Simulation summary

| compound | case | functional | remark | result |
|---|---|---|---|---|
| vacancy on an N site in a TiN(001)/a-Ta$_{2}$O$_{5}$/TiN(001) stack enriched by 5.2 O atoms per square nanometre | in the electrode's outer plane at interface 1, at a site bonded to 5 Ti, 8.6×10¹³ per cm² | PBEsol | one site in one model; not checked against measurements | E$_{f}$(E$_{F}$,electrode) relative to molecular N$_{2}$ 2.20 eV |
| Al on W's site in a stack of orthorhombic Hf0.5Zr0.5O2 between W(001) electrodes | in the electrode's outer plane at interface 1, at a site bonded to 2 Hf + 8 W, 7.5×10¹³ per cm² | LAK | one site in one model; not checked against measurements | formation energy at the electrode's Fermi level (against fcc Al and bcc W) -0.97 eV |
| V_O in TaN(001)/a-Al$_{2}$O$_{3}$/TaN(001) with 4.8×10¹⁴ cm⁻² extra O | 7.8 Å from the electrode's outer plane at interface 1, in the amorphous Al2O3, at a site bonded to 3 Al, 8.0×10¹³ per cm² | r2SCAN | one site in one model; includes a wider rearrangement of the stack; a lone defect's would differ; not checked against measurements | E$_{f}$(E$_{F}$,electrode) relative to molecular O$_{2}$ 6.08 eV; ΔE$_{scav}$ for O from this site to an interstitial position in the bulk-like part of the electrode (< 0 favourable) 5.09 eV; energy to move O from this site to the nearer interface (negative if favorable) 3.19 eV |
| V_O in TiN(001)/a-Al$_{2}$O$_{3}$/TiN(001) with 5.2×10¹⁴ cm⁻² extra O | 2.1 Å from the electrode's outer plane at interface 2, at a site bonded to 1 Al + 1 Ti, 8.6×10¹³ per cm² | LAK | one site in one model; not checked against measurements | E$_{f}$(E$_{F}$,electrode) relative to molecular O$_{2}$ 5.42 eV; ΔE$_{scav}$ for O from this site to an interstitial position in the bulk-like part of the electrode (< 0 favourable) 7.13 eV; ΔE$_{scav}$ for O from this site into a N vacancy already present in the electrode (< 0 favourable) 0.68 eV |
| interstitial O in a stack of amorphous HfO2 between TiN(001) electrodes with 5.2 more O per nm² | 4.3 Å from the electrode's outer plane at interface 1, in the amorphous HfO2, 8.6×10¹³ per cm² | LAK | one site in one model; includes a wider rearrangement of the stack; only one void was searched; not checked against measurements | E$_{f}$(E$_{F}$,electrode) relative to molecular O$_{2}$ -1.99 eV |
| orthorhombic Hf$_{0.5}$Zr$_{0.5}$O$_{2}$ MIM capacitor with (111)-oriented TiN electrodes, 5.6 added O atoms per nm² and one N replaced by F | 1.0 Å inside the electrode from interface 1, at a site bonded to 6 Ti, 6.3×10¹³ per cm² | LAK | one site in one model; not checked against measurements | defect formation energy at the electrode Fermi level, referenced to F$_{2}$ and N$_{2}$ molecules 0.46 eV |
| F_O substitution in the Ru(0001)/amorphous SiO$_{2}$/Ru(0001) sandwich containing 1.1 extra O per nm² | 7.2 Å from the electrode's outer plane at interface 1, in the amorphous SiO2, at a site bonded to 2 Si, 10.5×10¹³ per cm² | HSE06 | one site in one model; includes a false magnetism of the electrode; far spins add noise; not checked against measurements | defect formation energy at the electrode Fermi level, referenced to F$_{2}$ and O$_{2}$ molecules 1.92 eV |
| Ti vacancy in a stack of amorphous HfO2 and amorphous SiO2 between TiN(001) electrodes with 1.7 more O per nm² | in the electrode's outer plane at interface 1 (with the amorphous HfO2), at a site bonded to 5 N + 1 O, 8.6×10¹³ per cm² | PBEsol | one site in one model; not checked against measurements | formation energy at the electrode's Fermi level (against hcp Ti) 4.35 eV |